A 2D slab of SnAsSe (on the lattice of GeAsSe) was studied in DFT-PBEsol, where its calculated lowest direct band-gap energy E_dir equals 1.482 eV.